Computed values

Q: What does r2SCAN+U give for Mn<sub>3</sub>NiO<sub>12</sub>Y<sub>4</sub> [P-1]?
A: The other spins edge below the valence band top is 1.78 eV and the other spins edge above the conduction band bottom is 1.28 eV.